DFT results

We ran r2SCAN ΔSCF on r2SCAN+rVV10 geometries on an F atom (bonded to B; one of 2 alike) of intact adsorbed BF3 on bare, unpassivated amorphous InGaZnO₄ (adsorption density 0.86 nm⁻²) (remark: not checked against measurements; one small patch, and a learned potential made the glass) and found that its core-level F 1s binding-energy shift (relative to F bonded to B in gaseous BF3) is -3.08 eV, its initial-state part of the F 1s shift (relative to F bonded to B in gaseous BF3) is -1.62 eV and its final-state (screening) part of the F 1s shift (relative to F bonded to B in gaseous BF3) is -1.46 eV. When the band of the symmetric N-H stretch of NH2 bonded to Hf and Si (one mode per cell) at the reacting site after the step N-H* + HfCl4 → N-HfCl3* + HCl on (101) facet of SiO₂ (α-cristobalite) terminated by NH₂ at an areal density of 4.9 nm⁻² (slab model with a cell area of 1.6 nm²) is calculated with HSE06-D3(BJ) (remark: one of several forms of this termination; the product may have lower forms), the mean length of the stretching bonds is 1.021 Å.